First-principles data

isolated HfO$_2$(111) slab of 5 cation planes constructed from the rhombohedral R3 phase, a × b × c = 5.1 × 5.1 × 5.1 Å for indexing, each face covered with 1 HF per 44 Å² surface cell, faces identified by the polarization of the as-cut slab by r²SCAN+rVV10 (remark: not checked against measurements; the film left that phase as it relaxed, and what it became depends on the search) -> mean bond length of OH bound to 2 cations (at the polarization's negative face) 2.22 Å, mean Bader charge of OH bound to 2 cations (at the polarization's negative face) -0.69 e
reaction Si2Cl6* → 2 SiCl3* on Ni-terminated δ-Ni2Si(100) (axes b < a < c) precovered with 13.4 Si per nm², 1.05 nm² surface supercell by harmonic transition-state theory on RPBE//rev-vdW-DF2 (remark: a lower path, on which other bonds change too, may exist; only an estimate, as no saddle converged; the reactant is unbound in this method, so this means little) -> log10 of the forward rate constant in s⁻¹ (200 °C) -3.0, log10 of the forward rate constant in s⁻¹ (300 °C) -0.3, log10 of the forward rate constant in s⁻¹ (400 °C) 1.6
H/Si(111) at a coverage of one H on every top-layer Si atom, etch step H(g) → H (on the site's neighbour Si), with none of the surface's bonds parted (the first reaction of H• near the Ge-Si back bond of (*Si)GeH2(OH)), 1.15 nm² supercell by HSE06-D3(BJ)//r²SCAN+rVV10 (remark: its k-points omit Γ, so the gap may be too wide) -> theoretical gap of the thin slab with its surface states (before the step) 1.85 eV, highest occupied level of the slab (before the step, relative to vacuum) -5.58 eV, lowest unoccupied level of the slab (before the step, relative to vacuum) -3.73 eV, theoretical gap of the thin slab with its surface states (with the products adsorbed) 0.95 eV
cubic Y$_2$O$_3$ (space group Ia$\bar{3}$), substitutional Ni impurity at the Y site, charge -2, spin 1/2, on the Y site with 6 O at a mean 2.28 Å, about C1 symmetry, nucleus: O with 4 Y at 2.25 to 2.31 Å, 3.64 Å from the atom with the most spin by r²SCAN on HSE06 geometries -> quadrupole coupling eQVzz/h of ¹⁷O -0.82 MHz, net spin on the atom (in its Voronoi cell) -0.012 electrons
amorphous SiO$_2$ terminated with 2.1 OSiMe3 and 2.1 OH per nm², O atom (in C4H13HfO4; bonded to C and Hf; one of 3 alike) of reacted Hf(OMe)4 (turned into C4H13HfO4 (with H from the slab, on O)), θ = 0.69 nm⁻² by r²SCAN ΔSCF on r²SCAN+rVV10 geometries (remark: not checked against measurements; one small patch, and a learned potential made the glass; the surface is metastable, as it has a lower form; other products may be lower) -> core-level O 1s binding-energy shift (relative to O bonded to C and Hf in gaseous Hf(OMe)4) -1.18 eV, initial-state part of the O 1s shift (relative to O bonded to C and Hf in gaseous Hf(OMe)4) -0.30 eV, final-state (screening) part of the O 1s shift (relative to O bonded to C and Hf in gaseous Hf(OMe)4) -0.88 eV
a-Ga-Zn-O (cation ratio Ga:Zn = 1:1), Zn atom (bonded to 4 O at 1.87 to 2.08 Å), no defects, quench #3 by r²SCAN with semicore states (remark: such values missed their lab check; a learned potential made the glass) -> quadrupole coupling C_Q of ⁶⁷Zn -23.2 MHz
hexagonal La$_2$O$_3$ (space group P$\bar{3}$m1), complex formed by a substitutional Hf impurity at the La site and H in an interstitial position, net charge +2, at the O lattice position having 4 La atoms 2.37 to 2.45 Å away by DFT (r2SCAN) -> Bader charge of O (one atom 3.2 Å from the defect's centre) -1.41 e, Bader charge of O (one atom 3.3 Å from the defect's centre) -1.35 e, Bader charge of La (one atom 3.5 Å from the defect's centre) 2.09 e, Bader charge of O (one atom 3.5 Å from the defect's centre) -1.37 e, Bader charge of La (one atom 3.8 Å from the defect's centre) 2.11 e, Bader charge of O (one atom 3.8 Å from the defect's centre) -1.37 e
Ge, complex formed by a substitutional C dopant and a substitutional C dopant, μ$_{tot}$(q = -1) = 1 μB, μ$_{tot}$(q = -2) = 0 μB by DFT (r2SCAN) (remark: the spin is unsure; the pair isn't bound at some charges; one charge would lose its carrier to a band; this method missed its lab check) -> transition level above valence band (-1/-2) 0.47 eV, transition level below conduction band (-1/-2) -0.03 eV
near-interface P_Si in SiO$_2$/4H-SiC (polar faces), 2.3 Å into the amorphous SiO2 from interface 2, the C face, (000-1), of 4H-SiC against SiO2, at a site bonded to 1 C + 3 O by HISS (remark: one site in one model; a metastable level in HSE06; the same calculation in HSE06 missed its lab check) -> transition level above valence band of 4H-SiC (0/-1) 2.67 eV
GaP, antisite P on the Ga sublattice, charge +1, spin 1/2, about C3v symmetry, nucleus: Ga with 4 P at 2.36 to 2.37 Å, 9.86 Å from the atom with the most spin, mean of 3 alike by DD-PBE0 on HSE06 geometries (remark: the isotropic part lacks core polarization) -> isotropic ⁶⁹Ga hyperfine coupling a 18.7 MHz, axial ⁶⁹Ga hyperfine coupling b (A∥ = a + 2b) 0.77 MHz
aqueous conversion of [Co(C10H13N2O8)(H2O)]⁻ (distorted octahedral, quartet, ligand bound by 2 amine N and 3 carboxyl O, protonated at carboxyl O) to [Co(C10H13N2O8)]⁻ (octahedral, quartet, ligand bound by 2 amine N and 4 carboxyl O, protonated at carboxyl O), balanced by liquid water; ligand, in any protonation state: ethylenediaminetetraacetate by r²SCAN-D4/SMD//B3LYP-D4 with no outer waters (remark: not checked against measurements) -> standard Gibbs energy change at 25 °C -8.2 kJ/mol
Ni at the Σ11(113)[1$\bar{1}$0] STGB in bcc Mo, dopant on Mo site, 3.04 dopant atoms/nm² by LAK + Landauer transport (remark: the same calculation in r2SCAN missed its lab check on pure metals' clean boundaries; may not be converged) -> specific resistance added to the clean boundary's 0.242 fΩ m², specific resistance 1.15 fΩ m², mean electron reflection probability 57.5 %, Landauer conductance per area 0.4994 ×10¹⁵ S/m²
Aurivillius-phase SrBi$_2$Ta$_2$O$_9$ (space group Cmc2$_1$), substitutional Cr impurity at the Bi site by hybrid DFT (HSE06) -> distance from the Cr atom to its nearest neighbour, O (charge +3) 1.54 Å, displacement of the Cr atom from the lattice site (charge +3) 0.94 Å, distance from the Cr atom to its nearest neighbour, O (charge 0) 1.85 Å, displacement of the Cr atom from the lattice site (charge 0) 0.48 Å, distance from the Cr atom to its nearest neighbour, O (charge -1) 1.99 Å, displacement of the Cr atom from the lattice site (charge -1) 0.94 Å
4H-SiC, complex formed by a substitutional Sc impurity at the Si site and a native C interstitial, k-type Si site, M = 1 μB (q = 0), M = 0 μB (q = -1), metastable structure at q = -1 by DD-r²SCAN (remark: from an extrapolated curve; such barriers missed their lab check, and real ones can be far lower) -> classical capture barrier from the configuration-coordinate curves (hole capture at charge -1) 1.35 eV
the reaction CpH* → (Cp)* + H* on Pt(111) by r²SCAN+rVV10//rev-vdW-DF2 (remark: not checked against measurements) -> reaction energy (each species adsorbed separately) -0.27 eV
initially bare β-Si3N4(10-10), then modified (added HF: 0.8 per nm²), recoil ejection of H from the surface, hydrogen at a depth of 1.33 Å from the slab's highest atom, attached through 1 H–N bond, recoiling perpendicularly outward, 0 K, 1.32 nm² cell by RPBE on r²SCAN geometries (remark: not checked against measurements) -> frozen-atom removal energy (to take neutral H far away with every atom frozen) 3.90 eV
the gas-phase protolysis SiH2(N(CH3)2)(OCH3) + CH3OH → SiH(N(CH3)2)(OCH3)2 + H2 by ωB97X-D3(BJ) -> activation entropy at 298 K and 1 bar (from separated reactants, singlet path) -173.9 J/(mol K), zero-point contribution to the activation enthalpy (from separated reactants, singlet path) -3.8 kJ/mol
the gas-phase insertion CuI + SiCl2 → Cu(SiCl2I) by ωB97M-V//ωB97X-D3(BJ) (remark: this method missed its lab check on activation energies) -> transition-state enthalpy at 298 K (relative to the separated reactants, singlet path, step 2 of 2) -91.1 kJ/mol
IrF$_6$ on the (211) surface of iridium precovered with 5.5 hydrogen atoms per nm², 1.09 nm² surface supercell by rev-vdW-DF2 (remark: this method missed its lab check on clean surfaces) -> adsorption energy (negative if bound) -2.06 eV
a-In–Ga–Zn–O with cation ratio In:Ga:Zn = 5:1:3, Zn atom (bonded to 5 O at 1.98 to 2.10 Å), no defects, quench #6 by r²SCAN with semicore states (remark: such values missed their lab check; a learned potential made the glass; the sign means little, as η is near 1) -> quadrupole coupling C_Q of ⁶⁷Zn 12.4 MHz
additional gold atom in the amorphous Ta$_4$N matrix, geometry-optimized from the largest cavities, site average by DFT (r2SCAN) (remark: not checked against measurements; a learned potential made the glass) -> solution energy (against bulk Au) -0.44 eV
rhombohedral BaTiO$_3$ (space group R3m), substitutional Pb impurity at the Ti site by r²SCAN with HSE06 band edges -> highest stable charge 0.00 e, lowest stable charge -2 e
the reaction Ni(tmeda)(C2H5)Cl* → Ni(tmeda)(C2H4)Cl* + H* on Ni(111), tmeda: tetramethylethylenediamine by r²SCAN+rVV10//rev-vdW-DF2 (remark: this method puts whole depositions too far uphill) -> reaction energy (each species adsorbed separately) -0.53 eV
inward diffusion of P at the Si/Ti-terminated C54-TiSi$_2$(131) surface, axis order a < b < c, 1.4 P·nm⁻², most stable surface site → most stable subsurface site within the first 2.15 Å by RPBE + harmonic transition-state theory on rescaled rev-vdW-DF2 geometries and vibrations (remark: not checked against measurements; the saddle leads to a state with a displaced host atom) -> log10 of the rate constant in s⁻¹ (200 °C) -28.9, log10 of the rate constant in s⁻¹ (300 °C) -21.7, log10 of the rate constant in s⁻¹ (400 °C) -16.6